First-principles data

- vacancy-ordered double perovskite Rb$_2$ZrCl$_6$ [Fm$\bar{3}$m]: r2SCAN+rVV10 density 3.10 g/cm³, energy above competing phases -133 meV/atom, cohesive energy 4.07 eV/atom [observed: density = 2.94 g/cm³ (298 K)]